First-principles data

Within r2SCAN+rVV10//rev-vdW-DF2, the reaction Ru(EtCp)2* → Ru(EtCp)* + (EtCp)* on Ru(0001) precovered with 1.3 (EtCp) per nm² (1.59 nm² surface supercell) (remark: the same calculation in rev-vdW-DF2 missed its lab check on clean surfaces' barriers; the clean surface's value is doubtful; DFT didn't follow the whole path) is found to have a transition-state energy relative to that on the clean surface, both referenced to the gas phase of 0.24 eV. A Be-for-Hf substitution in baddeleyite-type HfO₂ (net magnetization 1 μB (q = -1), 0 μB (q = -2)) was studied in DD-r2SCAN (remark: it has rearranged away from the named sites; one charge is never the lowest (negative U); the host also self-traps holes; from an extrapolated curve; such barriers missed their lab check, and real ones can be far lower), where its classical activation energy for hole capture at charge -2, from the CC diagram equals 0.01 eV and its Marcus barrier for hole capture in charge state -2 equals 0.00 eV. an O vacancy holding one H in amorphous InGaZnO4 of low density (5.53 g/cm³) (charge -1, with H bonded to Ga at 1.69 Å, In at 1.99 Å, and 2.45 Å from the nearest O) was studied in DFT (r2SCAN) (remark: a learned potential made the glass; this method's wavenumbers just missed their lab check), where its highest-frequency H vibrational mode (harmonic) equals 1445 cm-1 and its Bader charge of H equals -0.50 e. The reaction O-[C3H9Si]* + HfCp2Cl2 → O-Hf(C5H5)2Cl* + [C3H9Si]Cl (HfCp2Cl2 = dichlorobis(cyclopentadienyl)hafnium) at a full inhibitor layer of (dimethylamino)trimethylsilane (bound by SiMe3(NMe2) + H* → SiC3H9* + C2H7N; 2.8 per nm²), less one molecule per cell, on amorphous SiO2 with 4.1 OH per nm² (1.45 nm² cell) was studied in r2SCAN+rVV10 (remark: not checked against measurements; a higher saddle may lie on the way; one patch of a glass that a learned potential made; the slab has a lower form), where its ΔE‡ relative to the separated reactants equals 2.34 eV and its activation barrier from the adsorbed state equals 3.19 eV. intermetallic CaPdPb (space group No. 62) (r2SCAN-relaxed structure, b < a < c) was studied in r2SCAN + SOC + Boltzmann transport with a constant mean free path (remark: the same calculation in r2SCAN missed its lab check), where its 1/(e·abs(mean R_H)) at 295 K equals 5.74 ×10²² cm⁻³ and its Hall mobility per nanometre of carrier mean free path (T = 295 K) equals 0.491 cm² V⁻¹ s⁻¹. the gas-phase dissociative electron attachment e⁻ + acnac → CH3C(O)CHC(CH3)N + CH3⁻ (parent molecule: the neutral radical of the 4-methylamino-3-penten-2-onato ligand) was studied in CCSD(T)//ωB97X-D3(BJ) (remark: not checked against measurements), where its 0 K thermochemical threshold energy equals 2.99 eV. Within ωB97X-D3(BJ), gaseous RuH2Cl2⁺ (quartet, rearranged, cation of: dichlorodihydridoruthenium) is found to have a Hirshfeld charge q(Ru) of 0.64 e, a Hirshfeld q_min(H) of 0.00 e, a highest net charge on an individual hydrogen atom from Hirshfeld population analysis of 0.20 e, a Hirshfeld q_min(Cl) of 0.01 e, a highest net charge on an individual chlorine atom from Hirshfeld population analysis of 0.14 e and an unpaired spin population on ruthenium from Hirshfeld analysis of 2.54. Within HSE06 on r2SCAN geometries, an O atom (bonded to 1 In and 2 Ga at 1.82 to 2.09 Å) in amorphous 1:3:2 indium-gallium-zinc oxide (defect-free quenched configuration #5) (remark: such values missed their lab check; a learned potential made the glass) is found to have a nuclear quadrupole coupling constant C_Q of ¹⁷O of 6.30 MHz.